Simulation summary

r²SCAN predicts that diffusion of the pair of substitutional Si and a vacancy on Ti sites along the Σ5 (210)[001] symmetric tilt grain boundary in rock-salt TiN (remark: not checked against measurements) has a [1-20] migration barrier of 3.36 eV. rev-vdW-DF2//r2SCAN+rVV10 predicts that MoO2Cl2 adsorbed on a full inhibitor layer of CF3C2H4SH (bound by CF3C2H4SH + OH* → C3H4SF3* + H2O; 2.7 per nm²) on amorphous Al2O3 with 7.2×10¹⁴ OH/cm² (1.11 nm² surface unit cell) (remark: not checked against measurements; one patch of a glass that a learned potential made; the slab has a lower form) has a ΔE_ads for the molecularly adsorbed state (negative = stable) of -1.19 eV. r2SCAN + T-matrix and Boltzmann transport predicts that substitutional hafnium on the indium site in cubic indium(III) oxide (In(C2) site, q = +1, without phonon-carrier scattering) (remark: this method missed its lab check on dopants that give free carriers; the defect's scattering is probably a little low) has a kL (300 K, defect conc. 1e17 cm⁻³) of 13.4 W/(m·K), a lattice thermal conductivity κL (300 K, 1e18 defects/cm³) of 13.4 W/(m·K), a 300 K lattice thermal conductivity at a defect density of 1E19 cm-3 of 13.4 W/(m·K), a lattice thermal conductivity at 300 K for a defect concentration of 1 × 10²⁰ cm⁻³ of 12.8 W/(m·K) and a κph (T = 300 K, n_def = 1 × 10²¹ cm⁻³) of 10.2 W/(m·K). r²SCAN predicts that a Ga atom (bonded to 4 O at 1.85 to 1.93 Å) in amorphous Ga2O3 (defect-free quenched configuration #3) (remark: such values missed their lab check; a learned potential made the glass) has a NQCC C_Q for Ga-71 of 24.8 MHz and an electric field gradient asymmetry parameter of 0.61. rev-vdW-DF2 gives Na on In's site in free-standing monolayer InSe (remark: the same atoms are lower as another defect; one charge is never the lowest in HSE06 (negative U); such values missed their lab check) a (+/2+) double donor level above the valence band of -0.28 eV, a (+/2+) double donor level below the conduction band of 1.75 eV, a charge-state transition energy E(+2/+1) on the absolute vacuum scale of -6.44 eV, a (0/+) donor level above the valence band of -0.30 eV, a (0/+) donor level below the conduction band of 1.76 eV and a charge-state transition energy E(+1/0) on the absolute vacuum scale of -6.46 eV. HSE predicts that hydrogen in an interstitial position in zircon-type hafnium silicate (spin magnetic moments of 1 and 0 μB in charge states 0 and -1, respectively) (remark: one charge is never the lowest (negative U)) has a (-/0) acceptor level above the valence band of 3.40 eV and a (-/0) acceptor level below the conduction band of 3.84 eV. B3LYP-D4/C-PCM with 12 explicit outer waters gives aqueous-phase [Ga(H2PO2)(H2O)5]2+ (octahedral, singlet, ligand bound by 1 O; ligand, in any protonation state: hypophosphite) an average Ga–O bond distance to the ligand of 1.948 Å, a Ga–water bond distance (avg.) of 2.007 Å, a number of hydrogen bonds donated to outer-sphere water molecules of 9 and a number of hydrogen bonds donated to the solute by outer-shell water molecules of 3. r2SCAN + Landauer transport gives S at the Σ9 (221)[1-10] symmetric tilt grain boundary in bcc Mo (substituting for Mo, 1.12 solute atoms per nm²) (remark: this method missed its lab check on pure metals' clean boundaries; may not be converged) a solute contribution to the specific grain boundary resistance of 0.008 fΩ m², a specific resistance of 0.901 fΩ m², an average probability of electron reflection of 51.9 % and a ballistic Landauer conductance per unit area of 0.5757 ×10¹⁵ S/m². RPBE on r2SCAN geometries predicts that ruthenium vacancy in amorphous Ru72B28 (unweighted average over sites) (remark: not checked against measurements; a learned potential made the glass; sites were chosen for an easy hop of the host's atom) has a jump barrier of a neighbouring Ru atom into the vacant site of 0.71 eV. r2SCAN+rVV10 gives an isolated Cu adatom on the single-layer Ru0.75Cu0.25/Ru(0001) surface alloy (remark: not checked against measurements; the slab's magnetism may be an artefact; the added element's arrangement is assumed) an activation energy for adatom hopping along the easiest direction of 0.183 eV. ωB97M-V//PBE0-D3(BJ) predicts that the gas-phase reaction [VPh4]2 → 2 VPh4 (remark: not checked against measurements; a ground state's spin is unsure; the dimer is a loose pair) has a ΔH_298K of dissociation of 64.3 kJ/mol, a Gibbs energy change on reaction at 298 K and 1 bar of -7 kJ/mol, a Gibbs energy change on reaction at 500 K and 1 bar of -58 kJ/mol and a Gibbs energy change on reaction at 700 K and 1 bar of -108 kJ/mol. transition-state theory on rev-vdW-DF2//r2SCAN+rVV10 (no better than guessing on published processes) gives the initial uptake of bis(ethylbenzene)molybdenum after the inhibitor (dimethylamino)trimethylsilane (100 Pa; a full layer wherever it stays) on bare W(110) versus amorphous Si3N4 with 4.3 NH2 and 4.3 NH per nm² (precursor at 10 Pa) (remark: this method missed its lab check on sticking probabilities; first steps on ideal surfaces, not a film's selectivity; one patch of a glass that a learned potential made; the slab has a lower form; this approach missed its lab check on selectivity; uptake on Si3N4 is rough; uptake on W(110) is rough) a base-10 logarithm of the uptake rate on W(110) relative to Si3N4 at 150 °C of 3.7, a base-10 logarithm of the uptake rate on W(110) relative to Si3N4 at 250 °C of 3.0 and a base-10 logarithm of the uptake rate on W(110) relative to Si3N4 at 350 °C of 2.5. r2SCAN+rVV10 predicts that the band of the O-H stretch of hydrogen-bonded OH bonded to Si (12 modes per cell) on 4H-SiC(0001) surface with each topmost Si atom terminated by one OH group (1.0 nm² supercell) (remark: an idealized termination; rough for a hydrogen-bonded group) has a 0→1 transition wavenumber (Morse oscillator estimate) of 3439 cm-1. GGA-PBEsol predicts that antisite disorder in hafnium monosilicide [Pnma, No. 62] (chemical long-range order 0.75 on a scale from 0 for random to 1 for ordered) (remark: the lattice partly rebuilt itself on relaxing; a cell changed shape, which a film might not allow) has a Fermi-level DOS per atom of 0.48 states/(eV atom) and a per-atom energy increase over the pristine crystal of 0.338 eV atom⁻¹. r2SCAN+rVV10 predicts that B2H6 on defective single-layer MoS2 (unsupported), with 1 in 16 S sites of the top S layer vacant (coverage 0.72 × 10¹⁴ cm⁻², molecular state) (remark: not checked against measurements) has an adsorption energy E_ads (negative = exothermic) of -0.26 eV. transition-state theory on r2SCAN+rVV10 predicts that MoOCl4 adsorbed on methylated amorphous SiO2 (a model of SiOCH), with 2.8 Si-CH3 and 1.4 OH per nm² (1.45 nm² cell) (remark: not checked against measurements; one patch of a glass that a learned potential made; the slab may have a lower form) has an Ea(molecular desorption, 250 °C) in the Arrhenius rate law of 0.69 eV, a base-10 logarithm of the Arrhenius A factor for non-dissociative desorption in s⁻¹ at 250 °C of 17.4, a log10(k_des/s⁻¹) for molecular desorption at 150 °C of 9.2, a log10(k_des/s⁻¹) for molecular desorption at 250 °C of 10.8, a log10(k_des/s⁻¹) for molecular desorption at 350 °C of 11.9 and a log10(k_des/s⁻¹) for molecular desorption at 450 °C of 12.6. a collision-limit estimate on PBE0-D3(BJ) gives the gas-phase reaction MoF5(OH) → MoF5 + OH (remark: not checked against measurements) an upper bound on log10(k∞/s⁻¹) at 200 °C of -11.4, an upper bound on log10(k∞/s⁻¹) at 300 °C of -6.2 and an upper bound on log10(k∞/s⁻¹) at 400 °C of -2.6. PBEsol + Kubo-Greenwood predicts that randomly placed Cl atoms on N sites in zirconium nitride [Fm-3m, No. 225] (c = 5.8/100 per lattice site, or 12% relative to N sites only, static ions, directional average) (remark: not checked against measurements) has a residual electrical resistivity of 34.0 uOhm cm and a residual resistivity per unit defect concentration of 5.9 μΩ cm per % of sites. PBEsol at r2SCAN's lattice predicts that C on N's site next to interstitial H in β-Si3N4 [P63/m] (charge 0, Cs symmetry) has a bond length r(C–H) in the defect centre of 1.119 Å. RPBE//rev-vdW-DF2 gives the CNH adsorbate on the mixed molybdenum/nitrogen termination of beta-Mo2N(001) (remark: the same calculation in rev-vdW-DF2 missed its lab check; the program warned about an electronic state) a formation energy relative to CH4(g), NH3(g) and H2(g) of 1.72 eV. B2GP-PLYP-D3(BJ)//ωB97X-D3(BJ) predicts that dissociative electron attachment to gas-phase HfF(OH)3 forming OH⁻ and HfF(OH)2 (remark: not checked against measurements) has a thermodynamic threshold energy at 0 K of 3.97 eV. r2SCAN-D4//ωB97X-D3(BJ) predicts that the gas-phase protolysis Pt(MeCp)(CH3)3 + HCl → Pt(MeCp)(CH3)2Cl + CH4 (remark: the same calculation in ωB97M-V missed its lab check on activation energies) has a singlet TS enthalpy at 298 K with respect to the isolated reactants (step 2 of 2) of 97.3 kJ/mol. RPBE//r2SCAN+rVV10 gives the etch step (*Ge)SiF3 + HF(g) → *GeH + SiF4(g) (HF breaking the last Si-Ge back bond; once the site has reacted with 2 F2) on Si0.5Ge0.5(100)-(2×1) surface, each dimer atom capped by one F (four-coordinate silicon site, initial bond distances 1.56, 1.59 and 1.59 Å to fluorine and 2.36 Å to germanium, 1.22 nm² cell) (remark: r2SCAN+rVV10 missed its lab check on barriers; a higher saddle may lie on the way; one random arrangement of the alloy; other bonds change too; the saddle covers only a later part of the step) a barrier height measured from the initial state of the reaction path of 2.18 eV and an ETS − E_separated reactants of 0.79 eV. HSE gives an indium vacancy defect in CuAu-I ordered In0.5Ga0.5As (spin magnetic moments of 2 and 1 μB in charge states -1 and -2, respectively) (remark: such values missed their lab check) a Franck–Condon energy EFC in final charge state -1, from the ground-state geometry of initial charge state -2 of 0.14 eV, an electron–phonon coupling strength (Huang–Rhys factor) in charge state -1, from the geometry of charge state -2 of 13, an effective mode energy in charge state -1, one-dimensional -1/-2 configuration coordinate of 10 meV, a Franck–Condon energy EFC in final charge state -2, from the ground-state geometry of initial charge state -1 of 0.17 eV, an electron–phonon coupling strength (Huang–Rhys factor) in charge state -2, from the geometry of charge state -1 of 15 and an effective mode energy in charge state -2, one-dimensional -1/-2 configuration coordinate of 11 meV.